Simulation summary

Calculations on hafnium-site silicon (Si<sub>Hf</sub>) in monoclinic hafnium(IV) oxide with HSE06 hybrid DFT (remark: some electrons of Si_Hf(-2) may be the host's own; shallow levels aren't counted) yield a lowest stable charge state q<sub>min</sub> of -2 e.